* HfO₂ (Pca2₁), substitutional Ti impurity at the Hf site, charge +1, spin 1/2, about C1 symmetry, nucleus: Hf with 7 O at 2.03 to 2.26 Å, 2.26 Å from the atom with the most spin: HSE06 hybrid DFT (remark: hardly checked against measurements for such a metal; a lower, rearranged state exists; the electron may be partly the host's own; the isotropic part lacks core polarization) isotropic hyperfine coupling constant of ¹⁷⁷Hf -8.50 MHz, ¹⁷⁷Hf anisotropic hyperfine parameter b (A∥ = a + 2b) 0.37 MHz
* zircon-type HfSiO₄, substitutional vanadium impurity at the Hf site, charge -1, spin 1, about Cs symmetry, nucleus: Hf with 8 O at 2.10 to 2.29 Å, 3.52 Å from the atom with the most spin: PBEsol on HSE06 geometries (remark: hardly checked against measurements for such a metal; the isotropic part lacks core polarization) isotropic hyperfine coupling constant of ¹⁷⁷Hf 3.87 MHz, ¹⁷⁷Hf anisotropic hyperfine parameter b (A∥ = a + 2b) 0.25 MHz
* HfZrO₄ (Pc), substitutional La impurity at the Zr site adjacent to a substitutional Y impurity at the Hf site, polar orthorhombic phase, Hf and Zr in alternate (001) planes, charge -1, spin 1/2, about C1 symmetry, nucleus: Hf with 7 O at 2.01 to 2.34 Å, 2.06 Å from the atom with the most spin: r²SCAN on HSE06 geometries (remark: this charge is never the stable one; the isotropic part lacks core polarization) isotropic hyperfine coupling constant of ¹⁷⁷Hf -20.8 MHz, ¹⁷⁷Hf anisotropic hyperfine parameter b (A∥ = a + 2b) -0.88 MHz